DFT-LDA run on CsRb3Sb2F10 (Amm2) finished: energy of mixing from Rb2SbF5 and Cs2SbF5 in the Cmcm structure = 9.035 meV/atom
TPSSh run on CsRbSbF5 (Amm2) (remark: doubtful: it includes the strain energy of another functional's geometry) finished: energy of mixing from Rb2SbF5 and Cs2SbF5 in the Cmcm structure = 2.322 meV/atom